Calculated properties

Ruddlesden-Popper Ba2S4Zr by diffusion Monte Carlo on cohesion (with LDA's fixed nodes) → DMC atomization energy per atom 5.26 eV/atom